Simulation summary

Formula	Case	Theory	Remark	Result
surface-hydroxylated anatase TiO2(001) (4.7 OH_t/nm²)	C atom (bonded to 2 H, C and P) of intact adsorbed BuPO3H2, areal coverage of 0.78 per square nanometer	r2SCAN ΔSCF on r2SCAN+rVV10 geometries	its lab check passed, but had no case like this; the real surface's full reconstruction is left out	C 1s core-level binding energy (CLBE, from the surface's pre-adsorption vacuum level, aligned to one measured peak) 290.68 eV
clean diamond(100)-(2×1) surface with symmetric dimers	surface C atom (bonded to 3 C, and to C of the adsorbate; 0.2 Å above the adsorbate-free surface's top heavy atom; one of 2 alike) beside reacted AlMe2Cl (split into CH2AlCl (on C), CH3 (on C) and H (on C)), areal coverage of 0.99 per square nanometer	HSE06 ΔSCF on r2SCAN+rVV10 geometries	its lab check passed, but had no case like this; other products may be lower	C 1s core-level binding energy (CLBE, from the surface's pre-adsorption vacuum level, aligned to one measured peak) 290.71 eV; XPS chemical shift of C 1s from the substrate component -0.29 eV
hydrogen-passivated Si(100)-2×1 surface with a single H on every dimer atom	C atom (in C5HCuF6O2; bonded to O and 2 C; one of 2 alike) of the adsorbed product of the step Si-H* + Cu(hfac)2 → Si-Cu(hfac)* + Hhfac, areal coverage of 0.85 per square nanometer	r2SCAN ΔSCF on r2SCAN+rVV10 geometries	its lab check passed, but had no case like this; the product may have lower forms; less sure, as electrons probably drifted into a level that the hole pulls down	C 1s core-level binding energy (CLBE, from the surface's pre-adsorption vacuum level, aligned to one measured peak) 291.77 eV
(2×1)-reconstructed Ge(100) surface with one Ge–OH and one Ge–H per dimer, all Ge–OH on the same side of the row	C atom (in C5H2F6O2; bonded to 3 F and C; one of 2 alike) of reacted hexafluoroacetylacetone (enol) (turned into C5H3F6O3 (with OH from the slab, on Ge)), areal coverage of 0.78 per square nanometer	r2SCAN ΔSCF on r2SCAN+rVV10 geometries	its lab check passed, but had no case like this; other products may be lower	C 1s core-level binding energy (CLBE, from the surface's pre-adsorption vacuum level, aligned to one measured peak) 296.69 eV
clean, distorted cubic TaN(100) surface	C atom (bonded to 3 H and C; one of 6 alike) of intact adsorbed SiH2(NHtBu)2, areal coverage of 0.65 per square nanometer	RPBE ΔSCF on r2SCAN+rVV10 geometries	its lab check passed, but had no case like this; the thin slab distorts; the surface is metastable, as it has a lower form; the slab is probably too thin, so it may be 0.4 eV off; the hole is probably overscreened in this small cell	E_B(C 1s) (E_F = 0, calibrated to one experimental line) 286.19 eV
bare Cu(111) slab	C atom (bonded to 3 H and O; one of 3 alike) of intact adsorbed SiMe(OMe)3, areal coverage of 1.14 per square nanometer	PBEsol ΔSCF on r2SCAN+rVV10 geometries	its lab check passed, but had no case like this	E_B(C 1s) (E_F = 0, calibrated to one experimental line) 286.53 eV
fluorinated bixbyite Y2O3(111), with 3.1 bridging F per nm²	C atom (in C3H9Si; bonded to 3 H and Si; C-Si 1.87 Å; one of 2 alike) of reacted SiMe3Cl (split into C3H9Si (on O) and Cl (on Y)), coverage 0.52 per nm²	PBEsol ΔSCF on r2SCAN+rVV10 geometries	its lab check passed, but had no case like this; other products may be lower	C 1s core-level binding energy (CLBE, from the surface's pre-adsorption vacuum level, aligned to one measured peak) 289.41 eV
ruthenium (0001) bearing a complete H adlayer in the fcc positions	C atom (in C12H33HfN4, which has no bond to the surface; bonded to 3 H and N; C-N 1.45 Å; one of 3 alike) of reacted Hf(NEtMe)4 (turned into C12H33HfN4 (with H from the slab, with no bond to the surface)), areal coverage of 0.63 per square nanometer	r2SCAN ΔSCF on r2SCAN+rVV10 geometries	its lab check passed, but had no case like this; other products may be lower; the hole is probably overscreened in this small cell; a charge-transfer final state, so the main line may lie higher	E_B(C 1s) (E_F = 0, calibrated to one experimental line) 287.15 eV
bare Ir(111)	C atom (bonded to 2 H and 2 C; one of 5 alike) of intact adsorbed (1,5-cyclooctadiene)(ethylcyclopentadienyl)iridium, coverage 0.63 per nm²	RPBE ΔSCF on r2SCAN+rVV10 geometries	its lab check passed, but had no case like this; partly dissociated, with a bond stretched by over 18%	E_B(C 1s) (E_F = 0, calibrated to one experimental line) 284.10 eV
fluorine-terminated m-HfO2(001) with a bridging F density of 7.6 nm⁻²	C atom (bonded to O and 2 C; one of 2 alike) of intact adsorbed acetylacetone (enol), areal coverage of 0.95 per square nanometer	r2SCAN ΔSCF on r2SCAN+rVV10 geometries	its lab check passed, but had no case like this; one of several forms of this termination; the surface is metastable, as it has a lower form; less sure, as electrons probably drifted into a level that the hole pulls down	C 1s core-level binding energy (CLBE, from the surface's pre-adsorption vacuum level, aligned to one measured peak) 293.51 eV
α-Al2O3 (0001) (hydroxylated, bridging OH: 15.3 nm⁻²)	C atom (in a molecule with no bond to the surface; bonded to N and 2 C; C-N 1.36 Å, C-C 1.40 to 1.41 Å) of intact adsorbed benzotriazole, areal coverage of 0.73 per square nanometer	PBEsol ΔSCF on r2SCAN+rVV10 geometries	its lab check passed, but had no case like this	C 1s core-level binding energy (CLBE, from the surface's pre-adsorption vacuum level, aligned to one measured peak) 290.51 eV
(101)-oriented α-cristobalite SiO2 with a single-silanol surface concentration of 4.9 × 10¹⁴ cm⁻²	C atom (in a molecule with no bond to the surface; bonded to 3 H and C; one of 4 alike) of intact adsorbed Ni(acac)2, areal coverage of 0.61 per square nanometer	PBEsol ΔSCF on r2SCAN+rVV10 geometries	its lab check passed, but had no case like this	C 1s core-level binding energy (CLBE, from the surface's pre-adsorption vacuum level, aligned to one measured peak) 290.74 eV
a-InGaZnO4 with OH coverage of 6.9 nm⁻²	C atom (in C2H7OSn; bonded to 3 H and Sn; one of 2 alike) of the adsorbed product of the step O-SnMe3* + H2O → O-SnMe2(OH)* + CH4 (earlier: SnMe4 binds at O-H and loses Me as CH4), areal coverage of 0.86 per square nanometer	HSE06 ΔSCF on r2SCAN+rVV10 geometries	its lab check passed, but had no case like this; one small patch, and a learned potential made the glass; the surface is metastable, as it has a lower form; the product may have lower forms	C 1s core-level binding energy (CLBE, from the surface's pre-adsorption vacuum level, aligned to one measured peak) 289.53 eV
clean AlN(10-10)	C atom (in C2H6N; bonded to 3 H and N; C-N 1.45 Å) of reacted HfCp(NMe2)3 (split into C9H17HfN2 (on Al and N) and C2H6N (on Al)), areal coverage of 0.59 per square nanometer	PBEsol ΔSCF on r2SCAN+rVV10 geometries	its lab check passed, but had no case like this; other products may be lower	C 1s core-level binding energy (CLBE, from the surface's pre-adsorption vacuum level, aligned to one measured peak) 289.94 eV
clean RuAl(110)	C atom (bonded to H and 2 C, and to Ru of the surface) of intact adsorbed (2,4-dimethylpentadienyl)(ethylcyclopentadienyl)ruthenium, areal coverage of 1.00 per square nanometer	RPBE ΔSCF on r2SCAN+rVV10 geometries	its lab check passed, but had no case like this; partly dissociated, with a bond stretched by over 18%	E_B(C 1s) (E_F = 0, calibrated to one experimental line) 284.15 eV
hydroxylated hexagonal La2O3(0001) (10.0 OH/nm²)	C atom (in C6H6N; bonded to H and 2 C; one of 5 alike) of the adsorbed product of the step OH* + aniline → NHPh* + H2O, areal coverage of 0.83 per square nanometer	PBEsol ΔSCF on r2SCAN+rVV10 geometries	its lab check passed, but had no case like this; one of several forms of this termination; the surface is metastable, as it has a lower form; the product may have lower forms; a little less sure, as it converged slowly	C 1s core-level binding energy (CLBE, from the surface's pre-adsorption vacuum level, aligned to one measured peak) 287.98 eV
bare (001) surface of C54-TiSi2	C atom (in CH3AlCl2; bonded to 3 H and Al, and to Ti of the surface) of reacted AlMeCl2 (inserted into a surface bond), areal coverage of 0.64 per square nanometer	r2SCAN ΔSCF on r2SCAN+rVV10 geometries	its lab check passed, but had no case like this; the thin slab distorts; the surface is metastable, as it has a lower form; other products may be lower	E_B(C 1s) (E_F = 0, calibrated to one experimental line) 284.04 eV
(0001) surface of β-Si3N4 with NH2 and NH coverages of 6.0 and 6.0 nm⁻²	C atom (in a molecule with no bond to the surface; bonded to 3 H and N; one of 4 alike) of intact adsorbed Mo(NtBu)2(NMe2)2, areal coverage of 0.67 per square nanometer	r2SCAN ΔSCF on r2SCAN+rVV10 geometries	its lab check passed, but had no case like this	C 1s core-level binding energy (CLBE, from the surface's pre-adsorption vacuum level, aligned to one measured peak) 289.87 eV
adsorbate-free wurtzite-type ZnO(10-10)	C atom (in C2H5; bonded to 2 H and C, and to Zn of the surface) of the adsorbed product of the step ZnEt2 → ZnEt* + Et*, areal coverage of 0.75 per square nanometer	HSE06 ΔSCF on r2SCAN+rVV10 geometries	its lab check passed, but had no case like this; the product may have lower forms	C 1s core-level binding energy (CLBE, from the surface's pre-adsorption vacuum level, aligned to one measured peak) 288.16 eV
p(2×2)-O/Pt(111) (0.25 ML, fcc hollow)	C atom (in C3H9Si; bonded to 3 H and Si; one of 3 alike) of reacted SiMe3Cl (split into C3H9Si (on O) and Cl (on Pt)), areal coverage of 0.94 per square nanometer	RPBE ΔSCF on r2SCAN+rVV10 geometries	its lab check passed, but had no case like this; other products may be lower	E_B(C 1s) (E_F = 0, calibrated to one experimental line) 283.34 eV
a-Ta2O5 with OH coverage of 4.7 nm⁻²	C atom (in C9H24N3Zr; bonded to 3 H and N; one of 3 alike) of the adsorbed product of the step O-H* + Zr(NEtMe)4 → O-Zr(NEtMe)3* + HNEtMe, areal coverage of 0.79 per square nanometer	PBEsol ΔSCF on r2SCAN+rVV10 geometries	its lab check passed, but had no case like this; one small patch, and a learned potential made the glass; the surface is metastable, as it has a lower form; the product may have lower forms	C 1s core-level binding energy (CLBE, from the surface's pre-adsorption vacuum level, aligned to one measured peak) 290.18 eV
hydroxylated (-111) surface of monoclinic ZrO2 with 4.5 bridging OH groups per nm²	C atom (bonded to 2 H, O and C) of intact adsorbed BuOH, areal coverage of 0.75 per square nanometer	HSE06 ΔSCF on r2SCAN+rVV10 geometries	its lab check passed, but had no case like this; a bond of the surface opens	C 1s core-level binding energy (CLBE, from the surface's pre-adsorption vacuum level, aligned to one measured peak) 291.16 eV
bare rutile SnO2(110)	C atom (in C3H9Si; bonded to 3 H and Si; C-Si 1.85 Å; one of 2 alike) of reacted SiMe3Cl (split into C3H9Si (on O) and Cl (on Sn)), coverage 0.78 per nm²	r2SCAN ΔSCF on r2SCAN+rVV10 geometries	its lab check passed, but had no case like this; other products may be lower	C 1s core-level binding energy (CLBE, from the surface's pre-adsorption vacuum level, aligned to one measured peak) 289.47 eV
OH-terminated bixbyite In2O3(111) with a bridging OH density of 3.4 nm⁻²	C atom (in CH3O; bonded to 3 H and O) of the adsorbed product of the step OH* + MeOH → OMe* + H2O, areal coverage of 0.56 per square nanometer	r2SCAN ΔSCF on r2SCAN+rVV10 geometries	the product may have lower forms	C 1s core-level binding energy (CLBE, from the surface's pre-adsorption vacuum level, aligned to one measured peak) 290.44 eV
bare Rh(111) slab	C atom (bonded to 2 C, and to 2 Rh of the surface) of intact adsorbed dicobalt hexacarbonyl tert-butylacetylene, areal coverage of 1.01 per square nanometer	RPBE ΔSCF on r2SCAN+rVV10 geometries	its lab check passed, but had no case like this; partly dissociated, with a bond stretched by over 18%; at best metastable, as a reacted form is lower	E_B(C 1s) (E_F = 0, calibrated to one experimental line) 283.70 eV
clean GaN(10-10)	C atom (bonded to O and 2 C, and to N of the surface) of intact adsorbed hexafluoroacetylacetone (enol), areal coverage of 1.01 per square nanometer	HSE06 ΔSCF on r2SCAN+rVV10 geometries	its lab check passed, but had no case like this; at best metastable, as a reacted form is lower	C 1s core-level binding energy (CLBE, from the surface's pre-adsorption vacuum level, aligned to one measured peak) 292.96 eV
clean TiN(100)	C atom (in C6H14N; bonded to 3 H and C; one of 4 alike) of the adsorbed product of the step SiH3* → SiH2* + H* (earlier: SiH3(NiPr2) dissociates at its bond to NiPr2), areal coverage of 0.86 per square nanometer	RPBE ΔSCF on r2SCAN+rVV10 geometries	its lab check passed, but had no case like this; the product may have lower forms; the hole is probably overscreened in this small cell	E_B(C 1s) (E_F = 0, calibrated to one experimental line) 285.48 eV
clean MgO(100)	C atom (bonded to 3 H and C; one of 6 alike) of intact adsorbed W(NtBu)2(NMe2)2, areal coverage of 0.57 per square nanometer	HSE06 ΔSCF on r2SCAN+rVV10 geometries	its lab check passed, but had no case like this	C 1s core-level binding energy (CLBE, from the surface's pre-adsorption vacuum level, aligned to one measured peak) 289.24 eV
bare Al(111) slab	C atom (bonded to H, O and 2 C) of intact adsorbed iPrOH, areal coverage of 0.91 per square nanometer	r2SCAN ΔSCF on r2SCAN+rVV10 geometries	its lab check passed, but had no case like this; the hole is probably overscreened in this small cell	E_B(C 1s) (E_F = 0, calibrated to one experimental line) 287.46 eV
bare (010) surface of NiSi (space group Pnma, b < a and b < c)	C atom (bonded to H and 2 C, and to Ni of the surface) of intact adsorbed pyrrole, areal coverage of 0.89 per square nanometer	RPBE ΔSCF on r2SCAN+rVV10 geometries	its lab check passed, but had no case like this; the thin slab distorts; the surface is metastable, as it has a lower form	E_B(C 1s) (E_F = 0, calibrated to one experimental line) 284.59 eV
bare Co(0001)	C atom (bonded to H and 2 C, and to 3 Co of the surface) of intact adsorbed Pt(MeCp)Me3, coverage 1.19 per nm²	r2SCAN ΔSCF on r2SCAN+rVV10 geometries	its lab check passed, but had no case like this; at best metastable, as a reacted form is lower	E_B(C 1s) (E_F = 0, calibrated to one experimental line) 285.32 eV